the lead hafnium titanium oxide Pb2HfTiO6 (#123) was studied in GGA-PBE, where its computed min. direct gap equals 1.567 eV.